Calculated properties

- hexagonal Re (P63/mmc), vacancy-assisted rhodium migration, occupying the Re lattice site, associated with a missing Re atom: r2SCAN meta-GGA (remark: not checked against measurements) migration barrier (in all three dimensions) 2.10 eV, top of the highest hop in which the guest moves (above the lowest guest-vacancy pair) 2.10 eV, solute-vacancy binding energy (positive if they attract) 0.05 eV
- cubic AlIr (Pm-3m), vacancy-assisted yttrium migration, occupying the Al lattice site, associated with a missing Al atom: optB86b-vdW on r2SCAN geometries (remark: not checked against measurements; activation energies built on it missed their lab check) migration barrier (in all three dimensions) 2.13 eV, top of the highest hop in which the guest moves (above the lowest guest-vacancy pair) 2.13 eV
- orthorhombic NiSi (Pnma), vacancy-assisted rhodium migration, at a Ni lattice site with a paired Ni vacancy, cell axes ordered b < a < c: RPBE on r2SCAN geometries (remark: not checked against measurements; activation energies built on it missed their lab check) migration barrier (along [010]) 2.33 eV, upper bound on the migration barrier (in all three dimensions) 2.54 eV, top of the highest hop in which the guest moves (above the lowest guest-vacancy pair) 2.32 eV
- orthorhombic RhSi (Pnma), vacancy-assisted scandium migration, at a Rh lattice site with a paired Rh vacancy, cell axes ordered b < a < c: PBEsol on r2SCAN geometries (remark: not checked against measurements; an upper bound; activation energies built on it missed their lab check) migration barrier (along [010]) 3.06 eV, upper bound on the migration barrier (within the (001) plane) 3.07 eV, upper bound on the migration barrier (in all three dimensions) 3.64 eV, top of the highest hop in which the guest moves (above the lowest guest-vacancy pair) 1.60 eV
- diffusion of the pair of substitutional Fe and a vacancy on Ti sites along the Σ13 (510)[001] symmetric tilt grain boundary in rock-salt TiN: r2SCAN meta-GGA (remark: not checked against measurements) migration barrier (along [001]) 2.71 eV, migration barrier (along [1-50]) 3.61 eV, migration barrier in the easiest direction minus the bulk's -0.51 eV, migration barrier in the easiest direction minus the bulk's, plus the segregation energy -1.38 eV
- cubic AlSc (Pm-3m), vacancy-assisted gallium migration, initial configuration Ga on Sc site plus V(Sc), ground-state pair has Ga shifted to the Al site: PBEsol on r2SCAN geometries (remark: not checked against measurements; the whole cell distorts, so it may depend on the cell's size; an upper bound; activation energies built on it missed their lab check) migration barrier (in all three dimensions) 1.40 eV, top of the highest hop in which the guest moves (above the lowest guest-vacancy pair) 1.09 eV
- NbC (Fm-3m), Ga migration by the vacancy mechanism, on Nb's site, paired with a vacancy of Nb: RPBE on r2SCAN geometries (remark: not checked against measurements; the ideal crystal is unstable in this method; activation energies built on it missed their lab check) migration barrier (in all three dimensions) 4.12 eV, top of the highest hop in which the guest moves (above the lowest guest-vacancy pair) 0.73 eV
- hexagonal B2Nb (P6/mmm), vacancy-assisted platinum migration, occupying the Nb lattice site, associated with a missing Nb atom: r2SCAN meta-GGA (remark: not checked against measurements; the ideal crystal is unstable in this method; activation energies built on it missed their lab check) migration barrier (within the (001) plane) 5.00 eV, upper bound on the migration barrier (in all three dimensions) 7.65 eV, top of the highest hop in which the guest moves (above the lowest guest-vacancy pair) 0.48 eV
- hexagonal Os (P63/mmc), vacancy-assisted iron migration, occupying the Os lattice site, associated with a missing Os atom: optB86b-vdW on r2SCAN geometries (remark: not checked against measurements) migration barrier (within the (001) plane) 2.69 eV, upper bound on the migration barrier (in all three dimensions) 2.77 eV, top of the highest hop in which the guest moves (above the lowest guest-vacancy pair) 1.70 eV, solute-vacancy binding energy (positive if they attract) -0.04 eV
- tetragonal NTi2 (P42/mnm), Cd_i migration: optB86b-vdW on r2SCAN geometries (remark: not checked against measurements) migration barrier (along [001]) 0.31 eV, migration barrier (in all three dimensions) 2.30 eV, solution energy at the highest saddle (against bulk Cd) 6.29 eV
- fluorite CaF2, He_i migration, path: the lowest for long-range travel, charge 0: r2SCAN meta-GGA (remark: not checked against measurements) migration barrier 1.55 eV, migration volume (positive if pressure raises the barrier) 6.3 Å³, slope of the migration barrier with tensile biaxial strain in the (001) plane (minimum over orientations) -55 meV/%, slope of the migration barrier with tensile biaxial strain in the (001) plane (maximum over orientations) -48 meV/%, slope of the migration barrier with tensile strain under uniaxial stress along [110] (minimum over orientations) -23 meV/%, slope of the migration barrier with tensile strain under uniaxial stress along [110] (maximum over orientations) -3 meV/%
- orthorhombic Si2Ti (Cmcm), Li_i migration, axes a < c < b: RPBE on r2SCAN geometries (remark: not checked against measurements) migration barrier (within the (010) plane) 2.03 eV, migration barrier (in all three dimensions) 2.76 eV, solution energy at the highest saddle (against bulk Li) 3.98 eV
- cubic HfN (Fm-3m), vacancy-assisted vanadium migration, occupying the Hf lattice site, associated with a missing Hf atom: PBEsol on r2SCAN geometries (remark: not checked against measurements; activation energies built on it missed their lab check) migration barrier (in all three dimensions) 3.85 eV, top of the highest hop in which the guest moves (above the lowest guest-vacancy pair) 3.32 eV
- cubic Al2Pt (Fm-3m), vacancy-assisted hafnium migration, occupying the Al lattice site, associated with a missing Al atom: RPBE on r2SCAN geometries (remark: not checked against measurements; activation energies built on it missed their lab check) migration barrier (in all three dimensions) 0.95 eV, top of the highest hop in which the guest moves (above the lowest guest-vacancy pair) 0.78 eV
- orthorhombic MoN (Pnma), Rh_i migration, axes b < c < a: RPBE on r2SCAN geometries (remark: not checked against measurements; the perfect host can distort, which makes this less sure) migration barrier (along [010]) 1.78 eV, migration barrier (in all three dimensions) 2.08 eV, solution energy at the highest saddle (against bulk Rh) 8.71 eV
- diffusion of the interstitial B along the (101)[010] symmetric tilt grain boundary in θ-CuAl2: RPBE (remark: not checked against measurements; a lower structure of the clean boundary exists) migration barrier (along [010]) 1.05 eV, migration barrier (along [-101]) 1.05 eV, migration barrier in the easiest direction minus the bulk's 0.79 eV, migration barrier in the easiest direction minus the bulk's, plus the segregation energy 0.50 eV
- cubic Cu (Fm-3m), vacancy-assisted calcium migration, occupying the Cu lattice site, associated with a missing Cu atom: RPBE on r2SCAN geometries (remark: not checked against measurements) migration barrier (in all three dimensions) 0.78 eV, top of the highest hop in which the guest moves (above the lowest guest-vacancy pair) 0.78 eV, solute-vacancy binding energy (positive if they attract) 0.64 eV
- cubic W (Pm-3n), vacancy-assisted molybdenum migration, occupying the W lattice site, associated with a missing W atom: r2SCAN meta-GGA (remark: not checked against measurements) migration barrier (along [100]) 2.96 eV, upper bound on the migration barrier (in all three dimensions) 3.05 eV, top of the highest hop in which the guest moves (above the lowest guest-vacancy pair) 1.90 eV, solute-vacancy binding energy (positive if they attract) 0.03 eV
- diffusion of the pair of substitutional Si and a vacancy on Rh sites in bulk CsCl-type RhAl: RPBE (remark: not checked against measurements) migration barrier 3.09 eV
- V2N (P-31m), Au migration by the interstitial mechanism: PBEsol on r2SCAN geometries (remark: not checked against measurements) migration barrier (within the (001) plane) 2.26 eV, migration barrier (in all three dimensions) 3.17 eV, solution energy at the highest saddle (against bulk Au) 8.49 eV
- diffusion of the pair of substitutional Cl and a vacancy on Si sites along the (112)[1-10] symmetric tilt grain boundary in C11b WSi2: RPBE (remark: not checked against measurements) migration barrier (along [1-10]) 1.80 eV, migration barrier (along [11-1]) 2.70 eV, migration barrier in the easiest direction minus the bulk's 0.44 eV, migration barrier in the easiest direction minus the bulk's, plus the segregation energy -1.79 eV
- diffusion of the pair of substitutional Sn and a vacancy on Si sites along the Σ11 (113)[1-10] symmetric tilt grain boundary in fluorite NiSi2: r2SCAN meta-GGA (remark: not checked against measurements) migration barrier (along [1-10]) 2.13 eV, migration barrier (along [33-2]) 3.16 eV, migration barrier in the easiest direction minus the bulk's 0.64 eV, migration barrier in the easiest direction minus the bulk's, plus the segregation energy -0.82 eV
- cubic RuTi (Pm-3m), vacancy-assisted hafnium migration, initial configuration Hf on Ru site plus V(Ru), ground-state pair has Hf shifted to the Ti site: RPBE on r2SCAN geometries (remark: not checked against measurements; a structure wasn't relaxed in its final electronic state; an upper bound; activation energies built on it missed their lab check) migration barrier (in all three dimensions) 4.22 eV, top of the highest hop in which the guest moves (above the lowest guest-vacancy pair) 1.64 eV
- trigonal CTa2 (P-3m1), Ru_i migration: optB86b-vdW on r2SCAN geometries (remark: not checked against measurements) migration barrier (within the (001) plane) 2.97 eV, upper bound on the migration barrier (in all three dimensions) 3.59 eV